Compound	Space group	Case	Theory	Remark	Result
intermetallic TiNiAl$_{2}$	I4/mmm, tetragonal	+4.5% axial strain in the [001] direction	DFT (r2SCAN)	doubtful	atomic volume 14.0 Å³ per atom
intermetallic HfV$_{2}$W$_{3}$	Cmmm, orthorhombic	-	DFT (PBE)	doubtful: it includes the strain energy of another functional's geometry	formation energy per atom 0.09 eV/atom
Ga$_{3}$As$_{2}$Sb	Pm, monoclinic	-	MACE-MPA-0+D3(BJ) (machine-learned potential)	-	bulk modulus K 62 GPa
intermetallic CoPt$_{2}$Al	R3m, rhombohedral	-	DFT (PBEsol)	-	net magnetization 0.31 μ_B/atom
PbB$_{2}$GeO$_{6}$	R-3, rhombohedral	biaxially strained by +3% in the (0001) plane	SevenNet-0 (machine-learned potential)	-	atomic volume 11.6 Å³ per atom
Sr$_{2}$RuNbO$_{6}$ (strontium ruthenium niobium oxide)	C2/m, monoclinic	-	DFT (r2SCAN)	-	calculated E$_{g}$ 0.00 eV
InGa$_{2}$P$_{2}$Bi	P3m1, trigonal	-	LAK	-	density of states N(E) averaged over approximately E$_{F}$ ± 0.2 eV 0.045 states/eV per atom
ordered Al$_{0.25}$Ga$_{0.75}$Sb$_{0.25}$P$_{0.75}$	R3m, rhombohedral	-	PET-OMAD-S (machine-learned potential)	-	elastic tensor component C$_{44}$ 34.62 GPa; Poisson's ratio (Voigt–Reuss–Hill average) 0.263; H$_{V}$ (empirical estimate) 5.974 GPa; polycrystalline longitudinal elastic wave velocity v$_{l}$ 5.390 km/s; S-wave velocity of the polycrystalline material 3.057 km/s; θ$_{D}$ from the mean sound velocity 360.6 K
CsCaMn$_{4}$As$_{4}$ (cesium calcium manganese arsenide)	P4/mmm, tetragonal	-	DFT (PBE)	-	maximum spin magnetic moment on a single atom 3.210 μB
TiSiC$_{2}$	P6$_{3}$mc, hexagonal	-	DFT (PBE)	-	calculated E$_{g}$ 1.02 eV
Nb$_{5}$MoN$_{6}$ (niobium molybdenum nitride)	P-6m2, hexagonal	-	DFT (PBEsol)	-	formation energy per atom -1.23 eV/atom
AuCuSnBi	P3m1	-1% biaxial strain in the (11-20) plane	DFT (r2SCAN)	-	calculated E$_{g}$ 0.00 eV